First-principles data

With PBEsol, we obtain for the C adatom on the (111) surface of cubic Ir in Fm3̄m, No. 225 (stepped (332) slab, no reconstruction, step type: B (close-packed, triangular microfacet), terrace width: 12.5 Å, coverage: 1 C per 8.1 Å of step, site: step, bonded neighbors: 2 edge Ir) (remark: not checked against measurements; on a coarse k-mesh; may be a saddle) a relative energy ΔE with respect to the preferred site at the step of 0.25 eV.